Computed values

| crystal | system | functional | remark | net Ru growth per cycle at 200 °C [atoms/nm²] |
|---|---|---|---|---|
| thermal Ru ALD (Ru(cymene)(CHD) + O2) on Ru(10-15) | doses: 10 Pa for 2 s then 100 Pa for 10 s, with 5 s purges, chd: 1,3-cyclohexadiene, cymene: p-cymene | a mean-field microkinetic model on RPBE//rev-vdW-DF2 (worse than guessing on published processes) | this model missed its lab check; every site acts as a step edge in the model; the precursor already loosens a ligand as it lands; the model has no sink for the precursor's carbon, so any that stays limits growth; saturation is unsure, as dense layers rebuild the surface; etching; that may be false, as this functional puts deposition too far uphill; etching may be this functional's error | -0.17 |